Within DD-PBE0 on HSE06 geometries, interstitial vanadium (V, which isn't a vacancy) in diamond cubic Si (space group Fd-3m) (charge +2, spin 3/2, about Td symmetry, nucleus: V with 10 Si at 2.47 to 2.76 Å, part of the defect and with the most spin) is found to have an integrated spin magnetization in the atom's Voronoi volume of 2.151 electrons.
F_C-V_Si in 4H-SiC (4H polytype, charge +2, spin 3/2, on the hexagonal site of Si and the quasi-cubic site of C, about Cs symmetry, nucleus: Si with 4 C at 1.84 to 1.89 Å, 1.84 Å from the atom with the most spin, mean of 4 alike) was studied in PBEsol on HSE06 geometries (remark: a state with opposed spins is lower; not HSE06's ground state), where its integrated spin magnetization in the atom's Voronoi volume equals 0.016 electrons.
Within DD-PBE0 on HSE06 geometries, C_O in HfO2 (space group No. 29) (charge +1, spin 1/2, on the O site with 4 Hf at a mean 2.18 Å, about C1 symmetry, nucleus: Hf with 6 O at 2.05 to 2.25 Å and 1 C at 2.36 Å, 2.36 Å from the atom with the most spin) (remark: the electron may be partly the host's own) is found to have an integrated spin magnetization in the atom's Voronoi volume of 0.054 electrons.